Formula	Space group	System	Method	Remark	Result
trigonal YAl2Ge2	P-3m1	neutral Al vacancy, 30-atom cell, from the pure elements	PBEsol	-	formation energy 0.52 eV
triclinic In3Al2As4Sb	P1	-	PBEsol+D3(BJ)	doubtful: the gap is so narrow that the bands may be inverted	mean electron effective mass 0.03 m_e
β-Si3N4	P63/m	(0001) surface, 5.8 Å film	PBEsol+D3(BJ)	-	ionization energy 6.11 eV
rhombohedral CdSnS3	R32	-	PBE	doubtful	density of states within about 0.4 eV of the Fermi level 0.029 states/eV per atom